Calculated properties

formula & case & functional & remark & result \\
\hline
Si(110) with one H on each top Si atom & etch step (*Si)SiF3 + F(g) → *Si• + SiF4(g) (F• breaking the last Si-Si back bond; once the site has reacted with 2 HF), A = 1.25 nm² per surface cell & RPBE//r2SCAN+rVV10 & r2SCAN+rVV10 missed its lab check on barriers; no saddle was found; semilocal DFT tends to lower or remove radicals' barriers & highest overall barrier between any state and a later state, with the desorption step counted 0.00 eV \\
α-cristobalite SiO$_{2}$(101) with a single-silanol density of 4.9 nm⁻² & reaction O-H* + SiH3(NSi2H6) → O-SiH2(NSi2H6)* + H2 (first ligand exchange), lateral cell size 1.63 nm² & r2SCAN+rVV10 & this method missed its lab check on barriers; includes a rearrangement after desorption & overall barrier height including desorption, max(E$_{j}$ − E$_{i}$) over all states i and later states j 1.46 eV \\
out-diffusion of nitrogen at the (111) face of rhodium & 10.6 N/nm² adlayer (6 per cell), initial state: weakest-bound atom at its most stable site up to 2.15 Å deep, final state: at its most stable surface site, others adsorbed throughout & rev-vdW-DF2 & not checked against measurements; the saddle leads to a state with a displaced host atom & ZPE-uncorrected overall barrier 1.14 eV; barrier zero-point correction ΔZPE -0.03 eV; ν$_{0}$(300 °C) 8.9e+12 s⁻¹ \\
hydroxylated monoclinic HfO$_{2}$($\bar{1}$11) with 2.3 terminal OH, 2.3 bridging OH and 2.3 H$_{2}$O per nm² & etch step *Hf + *OH + HF(g) + H2O(g) → *Hf-F + H2O(g) + H2O(g) (HF turning OH into H2O, with H2O as the proton's relay), A = 1.31 nm² per surface cell & RPBE//r2SCAN+rVV10 & not checked against measurements; a better way to the gas may need less; no saddle was found; the barrier from the intact adsorbed state is unknown & highest overall barrier between any state and a later state, with the desorption step counted 0.73 eV \\
migration of atomic oxygen out toward the stepped (211) face of iridium & 9.6 O/nm² adlayer (7 per cell), initial state: weakest-bound atom at its most stable site up to 2.15 Å deep, final state: at its most stable surface site, others adsorbed throughout & RPBE on rescaled rev-vdW-DF2 geometries & not checked against measurements; metastable, as a structure with another adatom moved lies lower; the saddle leads to a state with another adatom moved & ZPE-uncorrected overall barrier 0.05 eV \\